Simulation summary

* near-interface O interstitial in the m-ZrO₂(001)/a-SiO₂ stack, 2.4 Å into the monoclinic ZrO2 from interface 1, bonded to 1 O at charge +2, bonded to 1 Si + 1 Zr at charge -2: TASK (remark: one site in one model; the defect moves or rebonds away from this site; the same calculation in HSE06 missed its lab check) E(0/-2) − Ev, m-ZrO₂ 1.69 eV